compound  case  functional  remark  result
α-cristobalite SiO2(101) surface with 4.9 Si-H groups per nm²  reaction Si-H* + Mo(PhEt)2 → Si-Mo(PhEt)(PhEt·H)* (Mo(PhEt)2 = bis(ethylbenzene)molybdenum), 1.63 nm² cell  r2SCAN+rVV10  not checked against measurements; the path runs on past a lower product  reaction energy to the adsorbed products, relative to the separated reactants 0.80 eV
bare a-HfO2  reaction Ru(dmbd)(CO)3 → RuC9H10O3* (in which its C bonds to the surface's O; Ru(dmbd)(CO)3 = tricarbonyl(2,3-dimethylbutadiene)ruthenium), 1.19 nm² cell, gas at 10 Pa  transition-state theory on rev-vdW-DF2//r2SCAN+rVV10  this method missed its lab check on sticking probabilities; one patch of a glass that a learned potential made  E_a(from adsorbed state, 250 °C) in the Arrhenius rate law 0.55 eV; log10 k_fwd (k_fwd in s⁻¹, adsorbed reactant) at 250 °C 6.4; log10(k_−1/s⁻¹) for the reverse step at 250 °C 6.9; base-10 logarithm of the per-site forward rate in s⁻¹ at 250 °C, assuming no reverse reaction 0.7